At the r2SCAN+rVV10 level, a Si dangling bond with back-bonds to two Si and one O near the interface between SiO2 and Si0.75Ge0.25(001) pseudomorphic to Si (0.7 Å into the Si0.75Ge0.25 from interface 2, total charge 0, reaction: Si• + HF → Si-F + H) (remark: one path at one site in one model; the released atom ends up bonded, not free; not checked against measurements) shows a forward energy barrier of 0.76 eV, a reverse barrier of 1.67 eV and a reaction energy (negative = exothermic) of -0.92 eV.

According to HSE06, an N dangling bond (backed by two Si) near the interface of Si3N4 on the polar faces of GaN (4.8 Å into the amorphous Si3N4 from interface 2, the N face, (000-1), of GaN against Si3N4, total charge 0, reaction: N• + H2 → N-H + H) (remark: one path at one site in one model; not checked against measurements) has a forward energy barrier of 0.08 eV, a reverse barrier of 0.58 eV and a reaction energy (negative = exothermic) of -0.50 eV.

At the HSE06 level, V_O close to the interface in SiO2/Si(001) model 2 (1.4 Å into the Si from interface 1, total charge 0, reaction: Si-Si + HF → Si-F + H-Si) (remark: one path at one site in one model; may include a change elsewhere in the stack; not checked against measurements) shows a forward energy barrier of 1.61 eV, a reverse barrier of 1.91 eV and a reaction energy (negative = exothermic) of -0.30 eV.

At the r2SCAN level, a C dangling bond (backed by three Si) near the interface of SiO2 on the polar faces of 4H-SiC (0.8 Å into the 4H-SiC from interface 2, the C face, (000-1), of 4H-SiC against SiO2, total charge 0, reaction: C• + H2O → C-OH + H) (remark: one path at one site in one model; not checked against measurements) shows a forward energy barrier of 2.35 eV, a reverse barrier of 0.70 eV and a reaction energy (negative = exothermic) of 1.66 eV.

According to r2SCAN, normal O site near the interface of an amorphous SiO2 film on amorphous InGaZnO4 (model 2) (3.2 Å into the amorphous InGaZnO4 from interface 1, total charge +1, reaction: O-H → H on another O, sought towards the channel's middle) (remark: one path at one site in one model; not checked against measurements) has a forward energy barrier of 0.35 eV, a reverse barrier of 1.05 eV and a reaction energy (negative = exothermic) of -0.70 eV.

According to HSE06, a •Si≡Si_2O centre near the interface of Si(001)/SiO2/La:HfO2 (0.5 Å into the Si from interface 1, the upper (001) face of Si against SiO2, total charge 0, reaction: Si• + H2 → Si-H + H) (remark: one path at one site in one model; the released atom ends up bonded, not free; may include a change elsewhere in the stack; this method missed its lab check) has a forward energy barrier of 0.93 eV.

According to HISS, a Ge dangling bond (backed by three Ge) near the interface of GeO2 on Ge(001) (0.9 Å into the Ge from interface 1, total charge +1, reaction: Ge-H + H on an anion → bare Ge + H2) (remark: one path at one site in one model; a doubtful saddle; no saddle lies above both ends; not checked against measurements) has a forward energy barrier of 1.45 eV and a reverse barrier of 0.00 eV.

According to RPBE, a-HfO2/a-InGa3Zn2O8 interface with a nearby oxygen vacancy (0.7 Å into the amorphous InGa3Zn2O8 from interface 1, total charge 0, reaction: the O vacancy + H2 → 2 H on its cations) (remark: one path at one site in one model; an end point may not be fully relaxed; more than one step, with one saddle converged; not checked against measurements) has a forward energy barrier of 1.38 eV.